Simulation summary

dielectric-dependent r2SCAN hybrid on r2SCAN geometries gives the 30° Shockley partial in SiC in F-43m (Burgers vector 1/6⟨112⟩, line along ⟨110⟩, glide plane (111), core structure: glide set, with its core atoms paired along the line, dipole array with cores 15 Å apart) (remark: not checked against measurements) a total energy per unit length of dislocation line, E_core + Eel + ESF, C/Si core average of 0.991 eV/Å.